Within TM, Co7Al (Fm-3m, #225) is found to have a calculated band gap of 0.00 eV. V5Ru2Fe (I4/mmm, #139) was studied in mBEEF, where its calculated band gap equals 0.00 eV.